Calculated properties

KNbO3 (potassium niobium oxide) (space group R-3) / r²SCAN / lowest optical phonon at the zone centre (negative if imaginary): 116.8 cm⁻¹ / mean lattice thermal conductivity at 300 K: 4.028 W/(m K) / lattice thermal conductivity across the c axis at 300 K: 4.923 W/(m K) / lattice thermal conductivity along the c axis at 300 K: 2.237 W/(m K) / mean lattice thermal conductivity at 300 K with a single isotope of each element: 4.035 W/(m K) [experiment: KNbO3 (orthorhombic, Amm2): thermal conductivity 4 W/(m K)]
Ca3BaGe8 (space group R32), uniaxially strained by -1.5% along [0001] / r²SCAN / lowest optical phonon at the zone centre (negative if imaginary): -44.86 cm⁻¹
AlIn3P2Sb2 (space group P3m1), fixed Ga3AlP2Sb2 cell / MACE-MPA-0 (machine-learned potential) / lowest optical phonon at the zone centre (negative if imaginary): 12.39 cm⁻¹
LaPdSi (space group P-6m2), +2.4% uniaxial strain along [1-100], other dimensions held / r²SCAN / lowest optical phonon at the zone centre (negative if imaginary): 95.39 cm⁻¹
SnCd3STe3 (space group Pm), on the lattice of SnGe3STe3 / GGA-PBEsol / lowest optical phonon at the zone centre (negative if imaginary): 22.95 cm⁻¹
Al4In3P7 (space group R3m), uniaxially strained by +3.6% along [1-100] / GGA-PBEsol / lowest optical phonon at the zone centre (negative if imaginary): 36.16 cm⁻¹ / mean electronic relative permittivity: 9.450 / long-wavelength refractive index (mean over directions): 3.074
vacancy-ordered double perovskite cesium hexachlorotellurate (space group Fm-3m) / r²SCAN / lowest optical phonon at the zone centre (negative if imaginary): 47.47 cm⁻¹ / mean lattice thermal conductivity at 300 K: 0.401 W/(m K) / mean lattice thermal conductivity at 300 K with a single isotope of each element: 0.403 W/(m K)
Ni4Fe (space group Immm), +1.5% equibiaxial strain in (100) / EAM (force field) / lowest optical phonon at the zone centre (negative if imaginary): 104.9 cm⁻¹
Cd3MgS2Se2 (space group R3m), -1% equibiaxial strain in (0001) / PET-OMat-S (machine-learned potential) / lowest optical phonon at the zone centre (negative if imaginary): 46.94 cm⁻¹
Pt2Nb (space group Immm), -0.8% equibiaxial strain in (001) / GGA-PBEsol / lowest optical phonon at the zone centre (negative if imaginary): 111.4 cm⁻¹
MnP-type palladium monosilicide (space group Pnma) / PET-OMat-S (machine-learned potential) / lowest optical phonon at the zone centre (negative if imaginary): 81.72 cm⁻¹
InZnAgBa (space group R3m) / r²SCAN / lowest optical phonon at the zone centre (negative if imaginary): 59.72 cm⁻¹
Cs2AlF5 (cesium pentafluoroaluminate) (space group P4/mmm) / PBEsol+D3(BJ) / lowest optical phonon at the zone centre (negative if imaginary): 60.97 cm⁻¹
Cu3SrBaO5 (space group Amm2) / SevenNet-0 (machine-learned potential) / lowest optical phonon at the zone centre (negative if imaginary): 28.48 cm⁻¹
Ag2InGaSSe3 (space group P1) / r²SCAN / lowest optical phonon at the zone centre (negative if imaginary): 22.84 cm⁻¹
Al3Ga3P2Sb4 (space group P3m1), uniaxially strained by +1.5% along [11-20] / GGA-PBEsol / lowest optical phonon at the zone centre (negative if imaginary): 30.04 cm⁻¹
SnPb2MgTe4 (space group C2/m) / PET-OMat-S (machine-learned potential) / lowest optical phonon at the zone centre (negative if imaginary): 35.82 cm⁻¹
GaAl3P2Sb2 (space group R3m), +1.2% shear strain between [11-20] and [1-100] / GAM / lowest optical phonon at the zone centre (negative if imaginary): 49.58 cm⁻¹
chalcopyrite silver aluminum diselenide, uniaxially strained by +1% along [100] / GGA-PBEsol / lowest optical phonon at the zone centre (negative if imaginary): 24.31 cm⁻¹
RaCaSe2 (space group R-3m) / PET-MAD-S 1.6 (machine-learned potential) / lowest optical phonon at the zone centre (negative if imaginary): 77.65 cm⁻¹
Ge6SiC (space group P3m1), +0.75% equibiaxial strain in (0001) / GGA-PBEsol / lowest optical phonon at the zone centre (negative if imaginary): 50.75 cm⁻¹
CuAg (space group P-3m1) / EAM (force field) / lowest optical phonon at the zone centre (negative if imaginary): 54.52 cm⁻¹
Al3Ru4W (space group P4/mmm) / PET-OMat-S (machine-learned potential) / lowest optical phonon at the zone centre (negative if imaginary): 124.6 cm⁻¹
Sn4PbMgSe6 (space group P2/m), +1.2% shear deformation between [001] and [010] / r²SCAN / lowest optical phonon at the zone centre (negative if imaginary): -49.86 cm⁻¹
Zn5MgS2Se4 (space group Cm), uniaxially strained by -1% along [001] / GGA-PBEsol / lowest optical phonon at the zone centre (negative if imaginary): 47.24 cm⁻¹ / mean electronic relative permittivity: 6.429 / long-wavelength refractive index (mean over directions): 2.535
InAuZr (space group P63mc) / HSE06 / lowest optical phonon at the zone centre (negative if imaginary): 67.08 cm⁻¹
TiCu4Te4 (space group I-42m), uniaxially strained by -0.75% along [110] / GGA-PBEsol / lowest optical phonon at the zone centre (negative if imaginary): 61.63 cm⁻¹
Cu6Ga2N (space group Fm-3m) / LDA / lowest optical phonon at the zone centre (negative if imaginary): 81.55 cm⁻¹
In4PAs2Sb (space group P-42m) / PET-OMAD-S (machine-learned potential) / lowest optical phonon at the zone centre (negative if imaginary): 47.46 cm⁻¹ / mean lattice thermal conductivity at 300 K: 12.50 W/(m K) / lattice thermal conductivity across the c axis at 300 K: 12.16 W/(m K) / lattice thermal conductivity along the c axis at 300 K: 13.19 W/(m K) / mean lattice thermal conductivity at 300 K with a single isotope of each element: 12.53 W/(m K)
NaLi2LaP2 (space group P-3m1) / PET-OMat-S (machine-learned potential) / lowest optical phonon at the zone centre (negative if imaginary): 108.8 cm⁻¹ / mean lattice thermal conductivity at 300 K: 2.069 W/(m K) / lattice thermal conductivity across the c axis at 300 K: 2.513 W/(m K) / lattice thermal conductivity along the c axis at 300 K: 1.181 W/(m K) / mean lattice thermal conductivity at 300 K with a single isotope of each element: 2.077 W/(m K)
CoRuTa (space group P63/mmc), uniaxially strained by -3% along [0001] / MACE-MPA-0 (machine-learned potential) / lowest optical phonon at the zone centre (negative if imaginary): 91.37 cm⁻¹
CdO (cadmium(II) oxide) (space group Fm-3m), uniaxially strained by -2.4% along [001] / r²SCAN / lowest optical phonon at the zone centre (negative if imaginary): 237.2 cm⁻¹